First-principles data

r2SCAN+DMFT at 600 K with a fixed double counting, paramagnetic predicts that YNb2Al4 (I4/mmm) has a DMFT bandgap E_g in the PM phase of 0.0 eV, a mass enhancement m*/m from DFT+DMFT of 1.06, a γ per formula unit (DMFT) of 7.7 mJ/(mol K²), a largest DMFT instantaneous on-site magnetic moment (z component) of 1.74 μ_B and a largest long-time local moment (z component, paramagnetic DMFT) of 0.12 μ_B.

r2SCAN+DMFT at 600 K with a fixed double counting, paramagnetic gives Co3Ni (Pmmn) (double counting: fixed, bands: r2scan, kelvin: 600) a DMFT bandgap E_g in the PM phase of 0.0 eV, a largest long-time local moment (z component, paramagnetic DMFT) of 0.73 μ_B and a largest DMFT instantaneous on-site magnetic moment (z component) of 1.58 μ_B.

r2SCAN+DMFT at 600 K with a fixed double counting, paramagnetic predicts that Ti2MoMn2AlC4 (P-6m2) (double counting: fixed, bands: r2scan, kelvin: 600) has a DMFT bandgap E_g in the PM phase of 0.0 eV, a largest long-time local moment (z component, paramagnetic DMFT) of 1.14 μ_B and a largest DMFT instantaneous on-site magnetic moment (z component) of 2.18 μ_B.

PBEsol+DMFT at 600 K with a fixed double counting, paramagnetic predicts that W3Mo4Mn (Im-3m) has a DMFT bandgap E_g in the PM phase of 0.0 eV, a largest DMFT instantaneous on-site magnetic moment (z component) of 2.80 μ_B and a largest long-time local moment (z component, paramagnetic DMFT) of 2.15 μ_B.

PBEsol+DMFT at 600 K with J = 0.2 eV and a fixed double counting, paramagnetic gives K9Ti9SbTe17 (P3m1) (j: 0.2, double counting: fixed, kelvin: 600) a DMFT bandgap E_g in the PM phase of 0.0 eV, a mass enhancement m*/m from DFT+DMFT of 1.70, a γ per formula unit (DMFT) of 181.0 mJ/(mol K²), a largest long-time local moment (z component, paramagnetic DMFT) of 0.60 μ_B and a largest DMFT instantaneous on-site magnetic moment (z component) of 1.53 μ_B.

PBEsol+DMFT at 600 K with a fixed double counting, paramagnetic predicts that TiCrGe (P-62m) (double counting: fixed, bands: pbesol, kelvin: 600) has a DMFT bandgap E_g in the PM phase of 0.0 eV, a mass enhancement m*/m from DFT+DMFT of 2.63, a γ per formula unit (DMFT) of 41.5 mJ/(mol K²), a long-time μ_loc (DMFT) of 1.63 μ_B and a DMFT local moment μ_loc (instantaneous) of 2.58 μ_B.

r2SCAN+DMFT at 600 K with a fixed double counting, paramagnetic gives Nb3MnC (P4/nmm) (double counting: fixed, kelvin: 600) a DMFT bandgap E_g in the PM phase of 0.0 eV and a largest DMFT instantaneous on-site magnetic moment (z component) of 2.46 μ_B.

r2SCAN+DMFT at 600 K with a fixed double counting, paramagnetic gives NbFe2 (Fd-3m) (double counting: fixed, bands: r2scan, kelvin: 600) a DMFT bandgap E_g in the PM phase of 0.0 eV, a largest long-time local moment (z component, paramagnetic DMFT) of 0.66 μ_B and a largest DMFT instantaneous on-site magnetic moment (z component) of 1.93 μ_B.

r2SCAN+DMFT at 600 K, paramagnetic gives Mn2Ti5N8 (I4/mmm) (double counting: following, bands: r2scan, kelvin: 600) a DMFT bandgap E_g in the PM phase of 0.0 eV.

PBEsol+DMFT at 600 K with a fixed double counting, paramagnetic predicts that NiAs-type RhBi (P63/mmc) (double counting: fixed, kelvin: 600) has a DMFT bandgap E_g in the PM phase of 0.0 eV, a mass enhancement m*/m from DFT+DMFT of 1.10, a γ per formula unit (DMFT) of 3.3 mJ/(mol K²), a largest long-time local moment (z component, paramagnetic DMFT) of 0.05 μ_B and a largest DMFT instantaneous on-site magnetic moment (z component) of 1.14 μ_B. As measured, RhBi (B8_1, P63/mmc) has a band gap of 0 eV (a metal, no gap).

r2SCAN+DMFT at 600 K with a fixed double counting, paramagnetic gives Li22PdTe12 (P-4m2) (double counting: fixed, bands: r2scan, kelvin: 600) a DMFT bandgap E_g in the PM phase of 0.0 eV, a mass enhancement m*/m from DFT+DMFT of 1.10, a γ per formula unit (DMFT) of 7.0 mJ/(mol K²), a largest long-time local moment (z component, paramagnetic DMFT) of 0.10 μ_B and a largest DMFT instantaneous on-site magnetic moment (z component) of 0.79 μ_B.

PBEsol+DMFT at 600 K with a fixed double counting, paramagnetic predicts that Cr4InGeC2 (P6_3/mmc) (double counting: fixed, bands: pbesol, kelvin: 600) has a DMFT bandgap E_g in the PM phase of 0.0 eV, a mass enhancement m*/m from DFT+DMFT of 1.91, a γ per formula unit (DMFT) of 42.2 mJ/(mol K²), a largest long-time local moment (z component, paramagnetic DMFT) of 0.96 μ_B and a largest DMFT instantaneous on-site magnetic moment (z component) of 2.23 μ_B.